Calculated properties

Task: estimate the rev-vdW-DF2 result for the dissociation of adsorbed Al(CH3)2Cl into adsorbed Al(CH3)Cl and CH3 on the Al-terminated RuAl(100) surface.
Answer: Al-C distance in the transition state (breaking bond) 3.41 Å, magnitude of the transition state's imaginary frequency (rigid slab) 47 cm-1, net Bader charge on the adsorbate in the transition state -1.50 e and zero-point correction to the forward barrier -0.02 eV

Q: What does r2SCAN+rVV10 give for a surface Si atom (bonded to O and Si, and to 2 O of the adsorbate; 0.3 Å below the adsorbate-free surface's top heavy atom) beside reacted H2O2 (split into 2 × OH (on Si)) on Si(100)-(2×1) slab with one OH at the same end of every dimer in a row and one H at the opposite end (coverage 0.85 per nm²) (remark: other products may be lower)?
A: The bond length Si-O is 1.63 Å, the bond length Si-Si is 2.38 Å, the shortest bond length Si-O (to the adsorbate) is 1.62 Å and the longest bond length Si-O (to the adsorbate) is 1.66 Å.

Task: estimate the HISS result for Ir_{i} in baddeleyite-type hafnium dioxide (net spin 1 μB at charge 0 and 0 μB at charge -1, in a metastable form at charge -1) (remark: one charge is never the lowest (negative U); from an extrapolated curve; such barriers missed their lab check, and real ones can be far lower).
Answer: classical capture barrier from the configuration-coordinate curves (electron capture at charge 0) 0.02 eV

Task: estimate the HISS result for an N dangling bond (backed by two Si) near the interface of SiO2 on Si3N4 (model 2) (1.2 Å into the amorphous Si3N4 from interface 2) (remark: one site in one model; the glass itself may hold the carrier; the same calculation in HSE06 missed its lab check).
Answer: transition level above valence band of amorphous Si3N4 (+1/0) 0.48 eV

Q: What does rev-vdW-DF2 give for the reaction CH3I* → CH3* + I* on Al/Sc-terminated Al3Sc(111) (remark: this method missed its lab check)?
A: The activation barrier from the adsorbed reactant is 0.65 eV and the energy of the transition state relative to the gas-phase reactant is -0.13 eV.

Task: estimate the r2SCAN+rVV10 result for pseudomorphic Pt on O-terminated TiN(111) (1 ML O at the next N positions) (1 monolayer) (remark: an idealized termination).
Answer: work function 5.54 eV, shortest distance from the first layer to substrate O 2.19 Å, Bader charge per atom of the first layer 0.13 e, magnitude of the top layer's Hirshfeld spin moment per atom 0.84 μB and top layer's d-band centre relative to the Fermi level -1.84 eV

Task: estimate the r2SCAN+rVV10 result for Nb on W's site beside N on Se's site in free-standing monolayer 2H-WSe2 (remark: a lower bound, as the guest's own compounds aren't counted; not checked against measurements).
Answer: formation energy when neutral (W-rich, with Nb from bcc Nb and N from N2 gas) -0.88 eV and formation energy when neutral (Se-rich, with Nb from bcc Nb and N from N2 gas) -1.69 eV

Task: estimate the PBEsol result for the Mn-decorated Σ5(001) twist GB in fcc-Rh (substituting for Rh, 2.77 solute atoms per nm²).
Answer: magnetic moment of the Mn solute 3.52 μB

Q: What does HISS give for interstitial H near the Si0.5Ge0.5/Si(001) heterointerface, Si0.5Ge0.5 coherent with the Si substrate (4.2 Å into the Si0.5Ge0.5 from interface 1, bonded to 2 Si at charge +1, bonded to 1 Si at charge -1) (remark: one site in one model; a metastable level in HSE06; the same calculation in HSE06 missed its lab check)?
A: The transition level above valence band of Si0.5Ge0.5 (+1/0) is 0.68 eV and the transition level above valence band of Si0.5Ge0.5 (0/-1) is 0.30 eV.

Q: What does r2SCAN on HSE06 geometries give for a nearest-neighbor Cu_{Zn}–V_{O} pair in wurtzite zinc(II) oxide (charge +2, spin 1/2, about Cs symmetry, nucleus: Zn with 4 O at 1.95 to 1.97 Å, 3.33 Å from the atom with the most spin, mean of 2 alike)?
A: The quadrupole coupling eQVzz/h of ⁶⁷Zn is -4.25 MHz and the net spin on the atom (in its Voronoi cell) is 0.002 electrons.

Task: estimate the HSE06 on r2SCAN geometries result for an O atom (bonded to 4 In; 2.60 Å from the defect) at an O vacancy holding two H (charge +2; as one H on metal and a hydroxyl; the missing O was bonded to 4 In; nearest metals In at 2.0 Å, In at 2.2 Å, In at 2.3 Å, In at 2.5 Å and Ga at 3.5 Å) in amorphous In-Ga-Zn oxide (In:Ga:Zn = 3:1:2) (remark: such values missed their lab check; a learned potential made the glass; includes a lasting rearrangement of the glass).
Answer: quadrupole coupling C_Q of ¹⁷O -2.49 MHz

Q: What does r2SCAN with HSE06 band edges give for Cr_{Cu} in cuprite dicopper oxide (with the pure elements as reservoirs) (remark: not checked against measurements)?
A: The formation energy with Fermi level in mid gap is -0.38 eV and the most stable charge with Fermi level in mid gap is 0.00 e.

Task: estimate the ωB97M-V//ωB97X-D3(BJ) result for the gas-phase dissociative ionization e⁻ + AlCl3(NHMe2) → AlCl2(NHMe2) + Cl⁺ + 2 e⁻ (remark: not checked against measurements).
Answer: thermochemical threshold energy at 0 K 18.50 eV

Task: estimate the optB88-vdW//rev-vdW-DF2 result for the reaction Ru(dmbd)(CO)3* → Ru(CH3C(CH2)C(CH2)CH2)(CO)3* + H* on Ru(10-15) (dmbd: 2,3-dimethylbutadiene) (remark: this method puts whole depositions too far uphill).
Answer: reaction energy (each species adsorbed separately) -0.88 eV

Task: estimate the r2SCAN+rVV10 result for the 4H polytype of KTaO3 (stress-free, space group P21) (remark: not checked against measurements; the 4H hexagonal cell's phonons weren't tested).
Answer: mean bond length of K 2.942 Å, effective coordination number of K 11.5, mean bond length of Ta 1.978 Å and effective coordination number of Ta 5.6

Q: What does r2SCAN give for F in place of N in a stack of (010) monoclinic HfO2 between (001) TiN electrodes (in the electrode's outer plane at interface 1, at a site bonded to 5 Ti, 9.4×10¹³ per cm²) (remark: one site in one model; only its sign was checked against measurements)?
A: The shift of the electron barrier (positive if the effective work function rises) is -0.12 eV.